Relaxed structures from a DFT study of an adlayer of NH2 on Al/Cu-terminated θ-CuAl2(101)

They can include metastable forms and reference structures, such as a clean host or a free molecule. Learned potentials proposed many of the starting structures, and made any amorphous part.

A slab (Al48Cu24H2N), relaxed in rev-vdW-DF2 with the first 30 atoms held:
75
Lattice="12.0884 0 0 -3.0221 11.6434 0 0 0 22.5" pbc="T T F"
Al 3.979 2.763 6
Al 10.023 2.763 6
Al 0.957 6.644 6
Al 7.001 6.644 6
Al -2.065 10.525 6
Al 3.979 10.525 6
Cu 0 1.254 6.348
Cu 6.044 1.254 6.348
Cu 3.022 5.135 6.348
Cu 9.066 5.135 6.348
Cu 0 9.016 6.348
Cu 6.044 9.016 6.348
Al 0.957 3.626 6.696
Al 7.001 3.626 6.696
Al 3.979 7.507 6.696
Al 10.023 7.507 6.696
Al 0.957 11.388 6.696
Al 7.001 11.388 6.696
Al 2.065 1.235 7.896
Al 8.11 1.235 7.896
Al -0.957 5.116 7.896
Al 5.088 5.116 7.896
Al 2.065 8.997 7.896
Al 8.11 8.997 7.896
Cu 3.022 3.607 8.244
Cu 9.066 3.607 8.244
Cu 0 7.488 8.244
Cu 6.044 7.488 8.244
Cu 3.022 11.369 8.244
Cu 9.066 11.369 8.244
Al 5.043 2.073 8.581
Al 11.129 2.077 8.61
Al 2.06 5.978 8.592
Al 8.089 5.962 8.592
Al 5.072 9.837 8.594
Al -0.953 9.855 8.594
Al 0.955 3.611 9.712
Al 7.004 3.558 9.747
Al 10.033 7.453 9.749
Al 4 7.442 9.763
Al 0.965 11.336 9.823
Al 7.016 11.318 9.762
Cu 9.061 2.042 10.145
Cu -0.016 5.934 10.132
Cu 6.027 5.914 10.144
Cu 3.011 9.792 10.144
Cu 9.056 9.805 10.143
Cu 2.981 2.052 10.188
Al 0.992 0.489 10.501
Al 7.053 0.455 10.499
Al 3.959 4.368 10.527
Al 10.018 4.397 10.492
Al 0.994 8.232 10.485
Al 7.003 8.253 10.506
Al 5.114 1.997 11.516
Al -0.977 9.725 11.61
Al 11.095 2.016 11.66
Al 1.983 5.844 11.709
Al 8.056 5.881 11.66
Al 5.04 9.744 11.659
Cu 9.105 0.424 12.037
Cu 6.075 4.297 12.033
Cu -0.047 4.351 12.018
Cu 3.059 8.145 12.033
Cu 9.082 8.193 12.028
Cu 3.109 0.376 12.134
Al 7.736 2.525 12.34
Al 1.649 2.685 12.269
Al -1.365 6.428 12.345
Al 4.681 6.36 12.349
Al 7.699 10.263 12.344
Al 1.683 10.186 12.37
N 2.409 1.635 13.637
H 3.186 2.028 14.175
H 1.772 1.188 14.303

A slab (Al48Cu24H2N), relaxed in rev-vdW-DF2 with the first 30 atoms held:
75
Lattice="12.0884 0 0 -3.0221 11.6434 0 0 0 22.5" pbc="T T F"
Al 3.979 2.763 6
Al 10.023 2.763 6
Al 0.957 6.644 6
Al 7.001 6.644 6
Al -2.065 10.525 6
Al 3.979 10.525 6
Cu 0 1.254 6.348
Cu 6.044 1.254 6.348
Cu 3.022 5.135 6.348
Cu 9.066 5.135 6.348
Cu 0 9.016 6.348
Cu 6.044 9.016 6.348
Al 0.957 3.626 6.696
Al 7.001 3.626 6.696
Al 3.979 7.507 6.696
Al 10.023 7.507 6.696
Al 0.957 11.388 6.696
Al 7.001 11.388 6.696
Al 2.065 1.235 7.896
Al 8.11 1.235 7.896
Al -0.957 5.116 7.896
Al 5.088 5.116 7.896
Al 2.065 8.997 7.896
Al 8.11 8.997 7.896
Cu 3.022 3.607 8.244
Cu 9.066 3.607 8.244
Cu 0 7.488 8.244
Cu 6.044 7.488 8.244
Cu 3.022 11.369 8.244
Cu 9.066 11.369 8.244
Al 5.057 2.068 8.614
Al 11.107 2.087 8.589
Al 2.051 5.97 8.581
Al 8.101 5.963 8.597
Al 5.051 9.837 8.578
Al -0.975 9.852 8.593
Al 0.959 3.575 9.746
Al 6.987 3.57 9.73
Al 7.012 11.324 9.676
Al 3.987 7.448 9.751
Al 10.036 7.462 9.752
Al 0.95 11.333 9.766
Cu -0.004 5.94 10.134
Cu 6.039 5.925 10.138
Cu 2.99 9.806 10.139
Cu 2.971 2.049 10.168
Cu 9.074 2.062 10.208
Cu 9.049 9.821 10.154
Al 6.969 0.538 10.527
Al 4.021 4.373 10.513
Al 10.082 4.376 10.472
Al 0.952 8.268 10.51
Al 7.021 8.252 10.493
Al 0.821 0.562 10.567
Al 2.061 5.886 11.626
Al 5.017 9.681 11.64
Al -1.004 9.779 11.64
Al 5.08 2.039 11.699
Al 8.064 5.9 11.668
Cu 9.055 0.278 11.869
Cu 3.013 0.45 12.037
Cu 6.087 4.323 12.047
Cu 0.068 4.368 12.016
Cu 3.022 8.192 12.037
Cu 9.092 8.186 12.027
Al 10.894 2.136 12.099
Al 8.181 3.117 12.327
Al -1.306 6.449 12.337
Al 4.718 6.434 12.343
Al 1.661 10.313 12.338
Al 7.731 10.28 12.34
Al 1.609 2.532 12.358
N 9.626 2.699 13.599
H 9.375 1.941 14.245
H 9.969 3.482 14.172

A slab (Al48Cu24H2N), relaxed in rev-vdW-DF2 with the first 30 atoms held:
75
Lattice="12.0884 0 0 -3.0221 11.6434 0 0 0 22.5" pbc="T T F"
Al 3.979 2.763 6
Al 10.023 2.763 6
Al 0.957 6.644 6
Al 7.001 6.644 6
Al -2.065 10.525 6
Al 3.979 10.525 6
Cu 0 1.254 6.348
Cu 6.044 1.254 6.348
Cu 3.022 5.135 6.348
Cu 9.066 5.135 6.348
Cu 0 9.016 6.348
Cu 6.044 9.016 6.348
Al 0.957 3.626 6.696
Al 7.001 3.626 6.696
Al 3.979 7.507 6.696
Al 10.023 7.507 6.696
Al 0.957 11.388 6.696
Al 7.001 11.388 6.696
Al 2.065 1.235 7.896
Al 8.11 1.235 7.896
Al -0.957 5.116 7.896
Al 5.088 5.116 7.896
Al 2.065 8.997 7.896
Al 8.11 8.997 7.896
Cu 3.022 3.607 8.244
Cu 9.066 3.607 8.244
Cu 0 7.488 8.244
Cu 6.044 7.488 8.244
Cu 3.022 11.369 8.244
Cu 9.066 11.369 8.244
Al 5.073 2.093 8.585
Al 11.103 2.064 8.579
Al 2.036 5.958 8.593
Al 8.114 5.982 8.591
Al 5.061 9.845 8.576
Al -0.978 9.852 8.554
Al 0.971 3.551 9.733
Al 0.972 11.336 9.741
Al 6.998 11.316 9.745
Al 7.019 3.568 9.759
Al 3.984 7.443 9.75
Al 10.044 7.47 9.789
Cu 3.014 2.044 10.132
Cu 9.045 2.019 10.146
Cu 6.016 5.924 10.133
Cu 3.015 9.799 10.15
Cu -0.02 5.923 10.174
Cu 9.05 9.808 10.164
Al 0.953 0.525 10.483
Al 6.997 0.491 10.503
Al 10.074 4.274 10.472
Al 3.978 4.376 10.5
Al 0.981 8.23 10.516
Al 7.044 8.25 10.535
Al 8.048 5.84 11.544
Al -0.926 9.862 11.459
Al 5.064 9.752 11.637
Al 11.075 1.942 11.682
Al 5.037 2.004 11.654
Al 2.014 5.853 11.669
Cu 3.07 0.448 12.024
Cu 9.049 0.426 12.041
Cu 0.05 4.223 11.992
Cu 6.055 4.299 12.024
Cu 3.048 8.176 12.028
Cu 9.112 8.262 12.102
Al 1.69 2.496 12.347
Al 7.684 2.501 12.347
Al -1.402 6.186 12.256
Al 4.673 6.374 12.34
Al 1.676 10.284 12.33
Al 7.72 10.358 12.33
N -1.795 7.444 13.603
H -1.043 8.041 13.962
H 9.722 7.143 14.396

A slab (Al48Cu24H8N4), relaxed in rev-vdW-DF2 with the first 30 atoms held:
84
Lattice="12.0884 0 0 -3.0221 11.6434 0 0 0 22.5" pbc="T T F"
Al 3.979 2.763 6
Al 10.023 2.763 6
Al 0.957 6.644 6
Al 7.001 6.644 6
Al -2.065 10.525 6
Al 3.979 10.525 6
Cu 0 1.254 6.348
Cu 6.044 1.254 6.348
Cu 3.022 5.135 6.348
Cu 9.066 5.135 6.348
Cu 0 9.016 6.348
Cu 6.044 9.016 6.348
Al 0.957 3.626 6.696
Al 7.001 3.626 6.696
Al 3.979 7.507 6.696
Al 10.023 7.507 6.696
Al 0.957 11.388 6.696
Al 7.001 11.388 6.696
Al 2.065 1.235 7.896
Al 8.11 1.235 7.896
Al -0.957 5.116 7.896
Al 5.088 5.116 7.896
Al 2.065 8.997 7.896
Al 8.11 8.997 7.896
Cu 3.022 3.607 8.244
Cu 9.066 3.607 8.244
Cu 0 7.488 8.244
Cu 6.044 7.488 8.244
Cu 3.022 11.369 8.244
Cu 9.066 11.369 8.244
Al 5.057 2.082 8.583
Al 11.101 2.082 8.583
Al 2.062 5.974 8.594
Al 8.107 5.974 8.594
Al -0.971 9.832 8.617
Al 5.073 9.832 8.617
Al 0.936 3.605 9.688
Al 6.98 3.605 9.688
Al 3.991 7.439 9.818
Al 10.035 7.439 9.818
Al 0.953 11.379 9.759
Al 6.998 11.379 9.76
Cu -0.026 5.914 10.125
Cu 6.018 5.914 10.125
Cu 2.985 2.062 10.164
Cu 9.029 2.062 10.164
Cu 2.981 9.796 10.179
Cu 9.025 9.796 10.179
Al 1.007 0.467 10.492
Al 7.051 0.467 10.492
Al 3.967 4.381 10.489
Al 10.011 4.381 10.489
Al 1.029 8.182 10.476
Al 7.073 8.182 10.476
Al 5.119 2.014 11.528
Al 11.163 2.014 11.528
Al -0.947 9.727 11.53
Al 5.097 9.727 11.53
Al 1.982 5.802 11.693
Al 8.026 5.802 11.693
Cu -0.031 4.31 12.013
Cu 6.013 4.31 12.013
Cu 3.061 0.425 12.086
Cu 9.105 0.425 12.086
Cu 3.094 8.105 12.122
Cu 9.138 8.105 12.122
Al 1.728 2.739 12.249
Al 7.773 2.739 12.249
Al 1.638 10.298 12.246
Al 7.682 10.298 12.246
Al -1.379 6.293 12.384
Al 4.665 6.293 12.384
N 2.431 1.673 13.641
N 8.475 1.673 13.641
N 2.353 9.305 13.678
N 8.397 9.305 13.678
H 3.229 2.037 14.167
H 9.274 2.038 14.167
H 3.125 9.681 14.232
H 9.169 9.681 14.232
H 1.773 1.268 14.312
H 7.818 1.268 14.312
H 1.716 8.815 14.31
H 7.76 8.815 14.309

A slab (Al48Cu24H8N4), relaxed in rev-vdW-DF2 with the first 30 atoms held:
84
Lattice="12.0884 0 0 -3.0221 11.6434 0 0 0 22.5" pbc="T T F"
Al 3.979 2.763 6
Al 10.023 2.763 6
Al 0.957 6.644 6
Al 7.001 6.644 6
Al -2.065 10.525 6
Al 3.979 10.525 6
Cu 0 1.254 6.348
Cu 6.044 1.254 6.348
Cu 3.022 5.135 6.348
Cu 9.066 5.135 6.348
Cu 0 9.016 6.348
Cu 6.044 9.016 6.348
Al 0.957 3.626 6.696
Al 7.001 3.626 6.696
Al 3.979 7.507 6.696
Al 10.023 7.507 6.696
Al 0.957 11.388 6.696
Al 7.001 11.388 6.696
Al 2.065 1.235 7.896
Al 8.11 1.235 7.896
Al -0.957 5.116 7.896
Al 5.088 5.116 7.896
Al 2.065 8.997 7.896
Al 8.11 8.997 7.896
Cu 3.022 3.607 8.244
Cu 9.066 3.607 8.244
Cu 0 7.488 8.244
Cu 6.044 7.488 8.244
Cu 3.022 11.369 8.244
Cu 9.066 11.369 8.244
Al 5.1 2.093 8.607
Al 11.083 2.082 8.578
Al 2.071 5.959 8.615
Al 8.085 5.974 8.586
Al -0.998 9.819 8.597
Al 5.074 9.853 8.597
Al 0.968 3.548 9.748
Al 6.992 3.631 9.75
Al 0.938 11.354 9.694
Al 6.986 11.383 9.746
Al 10.035 7.436 9.819
Al 3.974 7.504 9.758
Cu 3.004 2.034 10.122
Cu -0.018 5.899 10.128
Cu 9.003 2.053 10.173
Cu 5.986 5.936 10.181
Cu 2.974 9.823 10.171
Cu 9.032 9.793 10.174
Al 0.972 0.466 10.496
Al 7.004 0.477 10.479
Al 4.002 4.343 10.468
Al 10.057 4.332 10.487
Al 1.007 8.221 10.477
Al 7.073 8.196 10.48
Al 11.121 1.973 11.541
Al 8.113 5.826 11.541
Al 5.095 9.724 11.525
Al -0.929 9.768 11.536
Al 1.993 5.836 11.648
Al 4.996 1.938 11.69
Cu 2.985 0.451 12.024
Cu 0.038 4.259 12.033
Cu 9.095 0.389 12.08
Cu 6.039 4.269 12.082
Cu 9.182 8.108 12.129
Cu 3.019 8.18 12.086
Al 7.633 2.534 12.246
Al 7.708 10.309 12.232
Al 1.665 2.495 12.348
Al 4.596 6.415 12.252
Al 1.681 10.469 12.261
Al -1.333 6.27 12.37
N 8.415 1.573 13.668
N 5.335 5.429 13.677
N 8.458 9.34 13.665
N 2.347 9.384 13.655
H 9.197 1.989 14.179
H 6.116 5.798 14.223
H 3.135 9.705 14.221
H 9.23 9.759 14.189
H 7.801 1.117 14.346
H 4.705 4.934 14.312
H 1.669 8.941 14.28
H 7.832 8.89 14.337

A slab (Al48Cu24H8N4), relaxed in rev-vdW-DF2 with the first 30 atoms held:
84
Lattice="12.0884 0 0 -3.0221 11.6434 0 0 0 22.5" pbc="T T F"
Al 3.979 2.763 6
Al 10.023 2.763 6
Al 0.957 6.644 6
Al 7.001 6.644 6
Al -2.065 10.525 6
Al 3.979 10.525 6
Cu 0 1.254 6.348
Cu 6.044 1.254 6.348
Cu 3.022 5.135 6.348
Cu 9.066 5.135 6.348
Cu 0 9.016 6.348
Cu 6.044 9.016 6.348
Al 0.957 3.626 6.696
Al 7.001 3.626 6.696
Al 3.979 7.507 6.696
Al 10.023 7.507 6.696
Al 0.957 11.388 6.696
Al 7.001 11.388 6.696
Al 2.065 1.235 7.896
Al 8.11 1.235 7.896
Al -0.957 5.116 7.896
Al 5.088 5.116 7.896
Al 2.065 8.997 7.896
Al 8.11 8.997 7.896
Cu 3.022 3.607 8.244
Cu 9.066 3.607 8.244
Cu 0 7.488 8.244
Cu 6.044 7.488 8.244
Cu 3.022 11.369 8.244
Cu 9.066 11.369 8.244
Al 5.058 2.095 8.582
Al 11.127 2.081 8.61
Al 2.09 5.975 8.617
Al 8.065 5.953 8.591
Al -0.985 9.836 8.598
Al 5.059 9.835 8.593
Al 0.96 3.605 9.712
Al 0.927 11.386 9.729
Al 6.993 11.357 9.703
Al 7.001 3.566 9.805
Al 10.02 7.444 9.798
Al 3.991 7.5 9.777
Cu 9.049 2.039 10.124
Cu -0.022 5.917 10.123
Cu 2.957 2.051 10.176
Cu 5.989 5.911 10.187
Cu 2.979 9.82 10.171
Cu 9.024 9.803 10.172
Al 0.919 0.5 10.508
Al 7.04 0.467 10.475
Al 3.985 4.338 10.482
Al 10.068 4.337 10.47
Al 1.034 8.199 10.465
Al 7.043 8.215 10.503
Al 5.085 1.946 11.525
Al 8.12 5.84 11.517
Al -0.939 9.737 11.501
Al 5.106 9.761 11.549
Al 1.966 5.807 11.7
Al 11.019 1.979 11.757
Cu 9.054 0.424 12.019
Cu -0.04 4.307 12.022
Cu 3.015 0.405 12.08
Cu 6.125 4.217 12.119
Cu 9.138 8.13 12.116
Cu 3.051 8.158 12.091
Al 4.593 6.357 12.248
Al 1.66 10.364 12.239
Al 1.595 2.62 12.264
Al 7.747 10.442 12.251
Al 7.734 2.432 12.377
Al -1.347 6.328 12.368
N 8.45 9.387 13.65
N 2.351 1.604 13.662
N 5.381 5.411 13.675
N 2.368 9.353 13.664
H 3.15 1.968 14.187
H 6.159 5.821 14.197
H 3.139 9.736 14.215
H 9.247 9.732 14.191
H 1.711 1.166 14.329
H 4.772 4.932 14.342
H 1.722 8.882 14.302
H 7.788 8.97 14.308

A slab (Al48Cu24H8N4), relaxed in rev-vdW-DF2 with the first 30 atoms held:
84
Lattice="12.0884 0 0 -3.0221 11.6434 0 0 0 22.5" pbc="T T F"
Al 3.979 2.763 6
Al 10.023 2.763 6
Al 0.957 6.644 6
Al 7.001 6.644 6
Al -2.065 10.525 6
Al 3.979 10.525 6
Cu 0 1.254 6.348
Cu 6.044 1.254 6.348
Cu 3.022 5.135 6.348
Cu 9.066 5.135 6.348
Cu 0 9.016 6.348
Cu 6.044 9.016 6.348
Al 0.957 3.626 6.696
Al 7.001 3.626 6.696
Al 3.979 7.507 6.696
Al 10.023 7.507 6.696
Al 0.957 11.388 6.696
Al 7.001 11.388 6.696
Al 2.065 1.235 7.896
Al 8.11 1.235 7.896
Al -0.957 5.116 7.896
Al 5.088 5.116 7.896
Al 2.065 8.997 7.896
Al 8.11 8.997 7.896
Cu 3.022 3.607 8.244
Cu 9.066 3.607 8.244
Cu 0 7.488 8.244
Cu 6.044 7.488 8.244
Cu 3.022 11.369 8.244
Cu 9.066 11.369 8.244
Al 5.026 2.064 8.593
Al 11.152 2.111 8.639
Al 2.032 5.962 8.579
Al 8.145 5.993 8.606
Al 5.066 9.832 8.601
Al -0.972 9.871 8.587
Al 7.008 3.564 9.748
Al 3.977 7.429 9.73
Al 6.969 11.36 9.688
Al 0.998 3.61 9.75
Al 10.062 7.502 9.811
Al 0.952 11.367 9.828
Cu 6.075 5.926 10.095
Cu 9.039 2.045 10.151
Cu 3.006 9.787 10.15
Cu 9.018 9.825 10.162
Cu 2.965 2.106 10.258
Cu 0.04 5.921 10.26
Al 4.121 4.371 10.388
Al 9.847 4.468 10.43
Al 0.948 0.515 10.513
Al 7.004 0.476 10.497
Al 1.058 8.184 10.466
Al 7.038 8.286 10.493
Al -0.917 9.743 11.475
Al 5.091 2.013 11.594
Al 5.058 9.758 11.673
Al 11.007 1.845 11.779
Cu -0.316 4.13 11.843
Al 8.041 5.94 11.78
Cu 8.96 0.431 12.044
Cu 3.081 8.124 12.036
Cu 3.078 0.395 12.136
Cu 6.036 4.374 12.066
Cu 9.125 8.207 12.114
Al 7.708 2.573 12.343
Al 5.059 6.735 12.286
Al 1.694 10.195 12.346
Al 7.832 10.626 12.255
Al 1.725 2.888 12.39
Al 1.611 6.164 12.426
Al -1.265 6.508 12.365
H 3.45 4.597 13.241
N 2.412 4.547 13.262
N 2.141 1.503 13.629
N 8.467 9.499 13.63
N 0.178 6.651 13.726
H 1.358 0.985 14.035
H 0.306 7.586 14.137
H 9.267 9.795 14.195
H 2.162 4.531 14.262
H 7.771 9.094 14.264
H 2.798 1.711 14.386
H 0.022 5.995 14.501

A slab (Al48Cu24H12N6), relaxed in rev-vdW-DF2 with the first 30 atoms held:
90
Lattice="12.0884 0 0 -3.0221 11.6434 0 0 0 22.5" pbc="T T F"
Al 3.979 2.763 6
Al 10.023 2.763 6
Al 0.957 6.644 6
Al 7.001 6.644 6
Al -2.065 10.525 6
Al 3.979 10.525 6
Cu 0 1.254 6.348
Cu 6.044 1.254 6.348
Cu 3.022 5.135 6.348
Cu 9.066 5.135 6.348
Cu 0 9.016 6.348
Cu 6.044 9.016 6.348
Al 0.957 3.626 6.696
Al 7.001 3.626 6.696
Al 3.979 7.507 6.696
Al 10.023 7.507 6.696
Al 0.957 11.388 6.696
Al 7.001 11.388 6.696
Al 2.065 1.235 7.896
Al 8.11 1.235 7.896
Al -0.957 5.116 7.896
Al 5.088 5.116 7.896
Al 2.065 8.997 7.896
Al 8.11 8.997 7.896
Cu 3.022 3.607 8.244
Cu 9.066 3.607 8.244
Cu 0 7.488 8.244
Cu 6.044 7.488 8.244
Cu 3.022 11.369 8.244
Cu 9.066 11.369 8.244
Al 5.002 2.034 8.566
Al 11.136 2.116 8.639
Al 2.039 5.968 8.58
Al 8.112 6.017 8.559
Al 5.076 9.833 8.598
Al -0.978 9.874 8.564
Al 6.993 3.53 9.671
Al 0.991 3.621 9.699
Al 3.969 7.446 9.702
Al 6.969 11.363 9.686
Al 0.943 11.368 9.806
Al 10.056 7.474 9.864
Cu 3.011 9.793 10.131
Cu 9.034 9.835 10.125
Cu 9.044 2.055 10.16
Cu 6.099 5.951 10.225
Cu 2.943 2.103 10.25
Cu 0.028 5.946 10.281
Al 4.186 4.299 10.359
Al 7.021 0.445 10.489
Al 0.941 0.528 10.496
Al 9.595 4.592 10.471
Al 1.085 8.202 10.452
Al 7.097 8.263 10.508
Al -0.87 9.774 11.427
Al 5.064 1.919 11.585
Cu -0.425 4.107 11.722
Al 5.06 9.768 11.68
Al 10.982 1.823 11.801
Cu 6.096 4.225 11.938
Cu 8.989 0.385 12.04
Cu 3.081 8.156 12.026
Cu 9.188 8.302 12.048
Cu 3.054 0.403 12.138
Al 7.966 10.707 12.231
Al 7.675 2.449 12.346
Al 1.633 2.887 12.333
Al 5.177 7.022 12.301
Al 1.731 10.25 12.335
Al 7.905 6.032 12.428
Al 1.582 6.215 12.384
Al -1.349 6.435 12.518
H 3.393 4.584 13.074
N 2.358 4.561 13.161
N 2.083 1.537 13.605
N 8.659 9.635 13.636
N 9.395 5.578 13.7
N 0.201 6.709 13.723
N 6.53 6.761 13.713
H 9.514 4.57 13.867
H 1.308 1.01 14.016
H 0.35 7.68 14.026
H -2.551 9.929 14.071
H 2.174 4.552 14.175
H 6.774 7.606 14.245
H 2.731 1.774 14.361
H 6.231 6.053 14.396
H 8.016 9.38 14.393
H 9.292 6.032 14.618
H 0.135 6.133 14.57

A slab (Al48Cu24H12N6), relaxed in rev-vdW-DF2 with the first 30 atoms held:
90
Lattice="12.0884 0 0 -3.0221 11.6434 0 0 0 22.5" pbc="T T F"
Al 3.979 2.763 6
Al 10.023 2.763 6
Al 0.957 6.644 6
Al 7.001 6.644 6
Al -2.065 10.525 6
Al 3.979 10.525 6
Cu 0 1.254 6.348
Cu 6.044 1.254 6.348
Cu 3.022 5.135 6.348
Cu 9.066 5.135 6.348
Cu 0 9.016 6.348
Cu 6.044 9.016 6.348
Al 0.957 3.626 6.696
Al 7.001 3.626 6.696
Al 3.979 7.507 6.696
Al 10.023 7.507 6.696
Al 0.957 11.388 6.696
Al 7.001 11.388 6.696
Al 2.065 1.235 7.896
Al 8.11 1.235 7.896
Al -0.957 5.116 7.896
Al 5.088 5.116 7.896
Al 2.065 8.997 7.896
Al 8.11 8.997 7.896
Cu 3.022 3.607 8.244
Cu 9.066 3.607 8.244
Cu 0 7.488 8.244
Cu 6.044 7.488 8.244
Cu 3.022 11.369 8.244
Cu 9.066 11.369 8.244
Al 5.06 2.082 8.598
Al 11.105 2.082 8.597
Al 2.038 5.963 8.598
Al 8.083 5.963 8.598
Al -0.984 9.844 8.598
Al 5.06 9.844 8.598
Al 0.935 3.614 9.738
Al 6.979 3.614 9.737
Al 3.957 7.495 9.737
Al 10.002 7.495 9.738
Al 0.935 11.376 9.738
Al 6.979 11.376 9.737
Cu 2.96 2.047 10.167
Cu 9.004 2.047 10.167
Cu -0.063 5.929 10.167
Cu 5.982 5.929 10.167
Cu 2.96 9.81 10.167
Cu 9.004 9.81 10.167
Al 0.989 0.45 10.465
Al 7.033 0.45 10.466
Al 4.011 4.331 10.466
Al 10.055 4.332 10.465
Al 0.989 8.213 10.465
Al 7.033 8.213 10.465
Al 5.067 1.952 11.547
Al 11.111 1.952 11.545
Al 2.045 5.833 11.546
Al 8.089 5.833 11.546
Al -0.977 9.714 11.546
Al 5.067 9.714 11.546
Cu 3.027 0.384 12.078
Cu 9.072 0.384 12.078
Cu 0.006 4.265 12.078
Cu 6.049 4.265 12.078
Cu 3.027 8.146 12.078
Cu 9.072 8.146 12.078
Al 1.628 2.554 12.241
Al 7.671 2.555 12.24
Al -1.395 6.435 12.241
Al 4.65 6.436 12.24
Al 1.628 10.317 12.241
Al 7.671 10.317 12.24
N 2.334 1.558 13.68
N 8.381 1.562 13.68
N -0.687 5.44 13.68
N 5.357 5.442 13.68
N 2.336 9.322 13.68
N 8.38 9.323 13.68
H 3.127 1.914 14.217
H 9.174 1.92 14.215
H 0.105 5.796 14.217
H 6.15 5.798 14.216
H 3.129 9.678 14.216
H 9.173 9.681 14.216
H 1.687 1.102 14.326
H 7.735 1.107 14.328
H 4.71 4.987 14.327
H 10.754 4.983 14.327
H 1.689 8.867 14.327
H 7.734 8.868 14.328

A slab (Al48Cu24H12N6), relaxed in rev-vdW-DF2 with the first 30 atoms held:
90
Lattice="12.0884 0 0 -3.0221 11.6434 0 0 0 22.5" pbc="T T F"
Al 3.979 2.763 6
Al 10.023 2.763 6
Al 0.957 6.644 6
Al 7.001 6.644 6
Al -2.065 10.525 6
Al 3.979 10.525 6
Cu 0 1.254 6.348
Cu 6.044 1.254 6.348
Cu 3.022 5.135 6.348
Cu 9.066 5.135 6.348
Cu 0 9.016 6.348
Cu 6.044 9.016 6.348
Al 0.957 3.626 6.696
Al 7.001 3.626 6.696
Al 3.979 7.507 6.696
Al 10.023 7.507 6.696
Al 0.957 11.388 6.696
Al 7.001 11.388 6.696
Al 2.065 1.235 7.896
Al 8.11 1.235 7.896
Al -0.957 5.116 7.896
Al 5.088 5.116 7.896
Al 2.065 8.997 7.896
Al 8.11 8.997 7.896
Cu 3.022 3.607 8.244
Cu 9.066 3.607 8.244
Cu 0 7.488 8.244
Cu 6.044 7.488 8.244
Cu 3.022 11.369 8.244
Cu 9.066 11.369 8.244
Al 5.086 2.095 8.595
Al 11.089 2.058 8.602
Al 2.066 5.978 8.624
Al 8.059 5.961 8.608
Al 5.032 9.831 8.592
Al -0.913 9.866 8.609
Al 0.903 3.593 9.707
Al 10.011 7.481 9.695
Al 6.978 3.635 9.765
Al 6.98 11.324 9.761
Al 0.989 11.382 9.767
Al 3.972 7.494 9.855
Cu 2.983 2.043 10.137
Cu 9.082 9.801 10.068
Cu 9.019 2.034 10.177
Cu -0.066 5.921 10.168
Cu 5.977 5.987 10.225
Cu 3.009 9.791 10.263
Al 0.862 8.274 10.448
Al 7.046 8.324 10.416
Al 7.09 0.396 10.527
Al 1.023 0.473 10.461
Al 4.034 4.344 10.464
Al 10.005 4.359 10.508
Al 5.12 1.971 11.505
Al 11.18 1.98 11.528
Al 2.056 5.772 11.547
Al 8.072 5.913 11.621
Al 5.174 9.693 11.737
Al -1.098 9.756 11.763
Cu 9.009 8.244 12.019
Cu 3.008 0.445 12.093
Cu 9.168 0.358 12.119
Cu -0.034 4.272 12.087
Cu 6.047 4.308 12.102
Cu 2.75 8.042 12.073
Al 7.718 2.597 12.241
Al 1.901 2.876 12.219
Al -1.391 6.57 12.244
Al 1.531 10.295 12.264
Al 8.069 10.536 12.266
Al 4.814 6.695 12.401
N 5.408 8.375 13.265
H 6.412 8.404 13.512
N 2.435 1.753 13.643
N -0.688 5.52 13.648
N 8.454 1.599 13.668
N 5.098 5.31 13.665
N 2.273 9.3 13.699
H 4.286 4.787 14
H 4.88 8.525 14.134
H 3.26 1.972 14.205
H 9.245 1.98 14.191
H 0.116 5.864 14.177
H 3.051 9.734 14.203
H 7.816 1.16 14.335
H 1.709 1.391 14.266
H 10.738 5.108 14.311
H 1.631 8.909 14.393
H 5.72 5.479 14.458

A slab (Al48Cu24H12N6), relaxed in rev-vdW-DF2 with the first 30 atoms held:
90
Lattice="12.0884 0 0 -3.0221 11.6434 0 0 0 22.5" pbc="T T F"
Al 3.979 2.763 6
Al 10.023 2.763 6
Al 0.957 6.644 6
Al 7.001 6.644 6
Al -2.065 10.525 6
Al 3.979 10.525 6
Cu 0 1.254 6.348
Cu 6.044 1.254 6.348
Cu 3.022 5.135 6.348
Cu 9.066 5.135 6.348
Cu 0 9.016 6.348
Cu 6.044 9.016 6.348
Al 0.957 3.626 6.696
Al 7.001 3.626 6.696
Al 3.979 7.507 6.696
Al 10.023 7.507 6.696
Al 0.957 11.388 6.696
Al 7.001 11.388 6.696
Al 2.065 1.235 7.896
Al 8.11 1.235 7.896
Al -0.957 5.116 7.896
Al 5.088 5.116 7.896
Al 2.065 8.997 7.896
Al 8.11 8.997 7.896
Cu 3.022 3.607 8.244
Cu 9.066 3.607 8.244
Cu 0 7.488 8.244
Cu 6.044 7.488 8.244
Cu 3.022 11.369 8.244
Cu 9.066 11.369 8.244
Al 5.026 2.056 8.559
Al 11.127 2.066 8.583
Al 2.079 5.999 8.598
Al 8.121 5.988 8.596
Al 5.083 9.839 8.582
Al -0.993 9.855 8.561
Al 0.99 3.619 9.684
Al 7.031 3.553 9.722
Al 6.972 11.377 9.692
Al 4.044 7.443 9.825
Al 0.945 11.339 9.779
Al 10.043 7.462 9.859
Cu 3.014 9.808 10.092
Cu 9.004 9.842 10.131
Cu 2.93 2.039 10.212
Cu 9.027 2.043 10.162
Al 10.212 4.238 10.346
Cu 0.053 5.949 10.278
Cu 6.115 5.912 10.258
Al 4.104 4.273 10.386
Al 1.078 8.216 10.45
Al 7.046 0.431 10.466
Al 0.931 0.464 10.489
Al 7.058 8.254 10.492
Al -0.907 9.748 11.425
Al 5.038 1.847 11.524
Al 5.048 9.756 11.669
Al 10.974 1.878 11.786
Cu 6.007 4.144 11.936
Cu -0.037 4.207 11.941
Cu 3.073 8.24 11.973
Cu 9.128 8.275 12.017
Cu 3.074 0.321 12.118
Cu 8.999 0.412 12.054
Al 7.747 10.496 12.247
Al 1.485 2.435 12.276
Al 7.572 2.359 12.377
Al 7.517 6.214 12.404
Al 1.733 10.219 12.355
Al 1.485 6.287 12.515
Al 4.545 6.348 12.495
Al -1.463 6.358 12.457
N 9.092 5.553 13.455
H 9.116 4.529 13.578
N 3.04 5.591 13.581
N 8.586 9.51 13.641
N 2.326 1.504 13.691
N 6.088 6.729 13.712
N -0.01 6.792 13.746
H 3.048 4.578 13.767
H 6.064 7.701 14.051
H 0.021 7.769 14.067
H 9.426 9.92 14.059
H 3.12 1.909 14.191
H 1.738 1.023 14.376
H 9.036 5.955 14.403
H 8.01 9.142 14.403
H 3.021 6.064 14.498
H 6.067 6.116 14.538
H -0.048 6.192 14.579
